Simulation summary

* NaLaTi2O6 in P4/mmm: SevenNet-0 (machine-learned potential) (remark: without LO-TO splitting) highest phonon wavenumber at q = 0 (without LO–TO splitting) 724 cm⁻¹
* monoclinic SnHg2STe2 in C2/m, monoclinic, at the lattice parameters of SnPb2STe2: HSE06 calculated energy band gap 0.0 eV
* BaAgAl2 in R-3m: vdW-DF-C09 volume per atom 26 Å³ per atom
* rhombohedral NiGaSi2O6 in R3, rhombohedral, R3-ordered, unlike-pair fraction 23%: r²SCAN (remark: doubtful: a label or description may not fit the structure that was computed) relative energy taking the R3 atomic ordering with 100% unlike-species pairs as zero -72.21 meV atom⁻¹